Calculated properties

| formula | case | theory | remark | surface stress along the cell's 7.18 Å edge (positive if tensile) [N/m] | surface stress perpendicular to the cell's 7.18 Å edge (positive if tensile) [N/m] | magnitude of the shear surface stress along the cell's 7.18 Å edge [N/m] |
|---|---|---|---|---|---|---|
| a free-standing (111) film of 8 cation layers cut from non-polar orthorhombic (Pbcn) Hf0.5Zr0.5O2 | indexed on a 4.9 × 5.7 × 5.2 Å cell, Hf and Zr in alternate planes, bare | r²SCAN+rVV10 | not checked against measurements; it may have no barrier to the lower form; only metastable | 1.91 | 1.71 | 0.53 |